{"formula": "TiRuFeGe", "sg": "F-43m", "case": "uniaxial [001] strain of +3%", "xc": "HISS", "volume [Å³/atom]": 12.8}